{"formula": "monoclinic HfO2", "sg": "P21/c", "case": "Nb on Hf's site next to Si on Hf's site, in its lowest form at each charge", "xc": "r2SCAN", "remark": "not checked against measurements", "relaxation volume in charge state 0 [Å3]": -0.1}
{"formula": "ZnO (zinc oxide)", "case": "substitutional Cu on the Zn site paired with substitutional N on the O site, minimum-energy configuration at every charge state", "xc": "DD-r2SCAN", "remark": "not checked against measurements", "relaxation volume in charge state 0 [Å3]": 0.7, "rate of change of formation energy with (001) in-plane biaxial tensile strain at charge 0 [meV/%]": -8, "strain sensitivity of the defect formation energy under [100] uniaxial tensile stress, signed minimum over orientations (q = 0) [meV/%]": -29, "rate of change of the formation energy with uniaxial-stress tensile strain along [100], q = 0, highest value over orientations [meV/%]": 11}